Computed values

Ga2Ni2Ge(02-21) slab (P-3m1), non-spin-polarized / r2SCAN / surface energy γ: 1.10 J/m²